When Ca₃Ni₃Si₂ (Pnma) is calculated with PBEsol, the resistivity temperature coefficient α at 300 K is 0.37 % per K, the volume resistivity at 77 K is 6.9 μΩ·cm, the electrical resistivity ρ at 300 K of a 8 nm wire oriented along the most favourable of the three axes is 34 μΩ·cm, the current-weighted MFP at 300 K is 5.5 nm, the Drude relaxation time at 300 K is 17 fs and the electronic heat conductivity λe at 300 K by the Wiedemann–Franz–Lorenz law is 15 W/(m·K). When Ba₅SrTe₆ (C2/m) is calculated with r2SCAN+rVV10, the rms vibrational amplitude of barium along a single axis at T = 298 K is 0.114 Å, the rms vibrational amplitude of strontium along a single axis at T = 298 K is 0.118 Å and the rms vibrational amplitude of tellurium along a single axis at T = 298 K is 0.115 Å. When NbSn₂ (Fddd) is calculated with r2SCAN, the plasma frequency is 3.3 eV, the square root of the mean-square Fermi velocity is 0.42 ×10⁶ m/s, the logarithmic moment ωln of the Eliashberg function is 5.9 meV, the ħω̄_2 is 9.9 meV, the λ⟨ω²⟩ is 130 meV² and the phonon energy at 50% of the integrated e-ph coupling strength λ is 4.7 meV. We ran r2SCAN + SOC on tin sesquisulfide (Sn₂S₃) (P2₁/m) (remark: The undoped crystal's own electrons and holes change the coefficient by 10 μV/K or more up to 10¹⁸ per cm³ at 600 K and up to 10¹⁹ at 900 K, and the second set's often at heavier doping and lower temperature too. Those values, of which some even have their sign reversed, hang on the gap, and on giving electrons and holes the same relaxation time. r2SCAN usually makes a gap too narrow. HSE06 gives these bands a gap of 0.95 eV) and found that its undoped conductivity-to-relaxation-time ratio in the third most conductive principal direction at 300 K is 2.7e-05 ×10¹⁸ per Ω m s, its undoped conductivity-to-relaxation-time ratio in the third most conductive principal direction at 600 K is 0.020 ×10¹⁸ per Ω m s and its undoped conductivity-to-relaxation-time ratio in the third most conductive principal direction at 900 K is 0.25 ×10¹⁸ per Ω m s. When YAsO₃ (R3m) is calculated with r2SCAN, the Raman shift Δν̃ of the most intense peak is 746 cm^-1, the Raman peak area percent (strongest line) is 30, the absolute Raman efficiency of the dominant peak is 85 ×10⁻⁹ per cm per sr, the Raman scattering efficiency dS/dΩ summed over all modes is 290 ×10⁻⁹ per cm per sr and the average electronic permittivity εel is 3.23. When niobium diphosphide (NbP₂) (C2/m) is calculated with HSE06 + SOC, the undoped thermopower S at 300 K with relaxation time inversely proportional to the DOS is -32 μV/K, the undoped thermopower S at 600 K with relaxation time inversely proportional to the DOS is -40 μV/K and the undoped thermopower S at 900 K with relaxation time inversely proportional to the DOS is -36 μV/K. We ran r2SCAN on BaAgCuF₆ (P312) (remark: has imaginary modes) and found that its minimum phonon frequency (negative if imaginary) is -39 cm^-1, its upper limit of the phonon spectrum is 489 cm^-1 and its maximum longitudinal phonon frequency at the Gamma point is 489 cm^-1. We ran r2SCAN on BiZnO₃ (R3) (remark: signs depend on the cell's orientation) and found that its piezoelectric constant e11 is -0.16 C/m², its piezoelectric constant e14 is 0.29 C/m², its piezoelectric constant e15 is -0.49 C/m², its piezoelectric constant e22 is 0.12 C/m², its piezoelectric constant e31 is -1.42 C/m² and its piezoelectric constant e33 is -0.82 C/m². When AgSiF₅ (C2/c) (at 300 K) is calculated with r2SCAN, the a-axis lattice thermal conductivity is 2.3 W/(m·K), the lattice thermal conductivity κl in the b direction is 0.56 W/(m·K) and the lattice part of the thermal conductivity along c is 1.1 W/(m·K). We ran r2SCAN on LaCuO₂ (P6₃/mmc) and found that its dω/dP of the highest-frequency phonon is 7.5 cm-1/GPa, its Grüneisen parameter of the highest-frequency mode is 1.13, its lowest Grüneisen parameter among modes from 50 cm-1 upward is -0.1 and its bulk modulus B is 107 GPa. In the lab, LaCuO2 (delafossite, R-3m) shows a bulk modulus of 154 GPa (powder, 298 K, 3rd-order Birch-Murnaghan fit, high-pressure XRD). When Fe-langasite Ba₃Fe₃NbSi₂O₁₄ (at 300 K) is calculated with r2SCAN+U, the cubic force at classical thermal amplitudes (% of harmonic) is 16, the % of heat-carrying phonon scattering from 4ph processes is 8 and the percentage contribution of tunneling to thermal conductivity is 23. When C4H6MnN6O3 (P21/c) is calculated with r2SCAN+rVV10, the mean vibrational wavenumber of the Mn sublattice is 169 cm^-1, the mean vibrational wavenumber of the C sublattice is 841 cm^-1, the mean vibrational wavenumber of the O sublattice is 385 cm^-1, the mean vibrational wavenumber of the N sublattice is 579 cm^-1 and the mean vibrational wavenumber of the H sublattice is 1676 cm^-1. We ran r2SCAN+U on Mn3SiS2F6 (C2) (at 300 K) and found that its lattice thermal conductivity along the a axis within a single 100 nm grain is 0.97 W/(m·K), its phonon thermal conductivity in the b direction inside one 100 nm grain is 0.92 W/(m·K) and its grain-interior phonon thermal conductivity parallel to c at 100 nm grain size is 1.6 W/(m·K). When CoIn₂TeO₈ (Cmmm) is calculated with r2SCAN+U (remark: without LO-TO splitting), the highest Γ-point phonon frequency is 786 cm^-1. We ran r2SCAN + SOC on holes in β-HfMo2O8 (C2/c) and found that its thermopower at 900 K for a doping level of 1e+18 cm⁻³ is 848 μV/K, its thermopower at 900 K for a doping level of 1e+19 cm⁻³ is 650 μV/K, its thermopower at 900 K for a doping level of 1e+20 cm⁻³ is 452 μV/K and its thermopower at 900 K for a doping level of 1e+21 cm⁻³ is 255 μV/K. When ZnBeS₂ (P-4m2) is calculated with r2SCAN (remark: signs depend on the cell's orientation), the piezoelectric constant e15 is 0.03 C/m² and the piezoelectric constant e31 is 0.01 C/m². We ran r2SCAN + SOC on electrons in Cs2PdC2 (P-3m1) and found that its thermopower at 300 K for a doping level of 1e+18 cm⁻³ is -504 μV/K, its thermopower at 300 K for a doping level of 1e+19 cm⁻³ is -316 μV/K, its thermopower at 300 K for a doping level of 1e+20 cm⁻³ is -178 μV/K and its thermopower at 300 K for a doping level of 1e+21 cm⁻³ is -68 μV/K. When Ca2HfSnO6 (P21/c) (at 600 K) is calculated with r2SCAN, the 50% thermal conductivity accumulation frequency is 67 cm^-1 and the 90% thermal conductivity accumulation frequency is 258 cm^-1. When MgBr2 (P-3m1) is calculated with r2SCAN and r2SCAN+rVV10, the electronic part of the relative permittivity (εel) is 3.22, the ionic dielectric constant is 2.71, the RI is 1.79, the optical birefringence is 0.082, the optical reflectivity at photon energies below Eg is 0.081 and the electronic polarisability is 8.07 Å³ per formula unit. When NbBO₄ (I4₁/amd) is calculated with r2SCAN, the average linear thermal expansion coefficient at 1300 K is 5.7 ×10⁻⁶ K⁻¹. When gold oxychloride (AuOCl) (R-3) is calculated with r2SCAN, the rms vibrational amplitude of gold along a single axis at T = 0 K is 0.031 Å, the rms vibrational amplitude of oxygen along a single axis at T = 0 K is 0.052 Å and the rms vibrational amplitude of chlorine along a single axis at T = 0 K is 0.063 Å. When Lu₄PdGa₁₂ (Im-3m) is calculated with r2SCAN, the superconducting transition temperature for μ* = 0.10 is 0.00 K and the superconducting transition temperature for μ* = 0.16 is 0.00 K. We ran r2SCAN+rVV10 on Pt₂SnSe₆ (C2/m) (at 300 K) and found that its a-axis lattice thermal conductivity is 2.5 W/(m·K), its lattice thermal conductivity κl in the b direction is 32 W/(m·K) and its lattice part of the thermal conductivity along c is 18 W/(m·K). When SrYScTe₄ (P2/m) is calculated with r2SCAN+rVV10 and r2SCAN, the strongest IR peak position is 143 cm^-1, the maximum IR mode intensity is 867 km/mol, the summed IR intensity ΣI_IR is 2389 km/mol and the highest infrared-active longitudinal optical mode frequency is 242 cm^-1.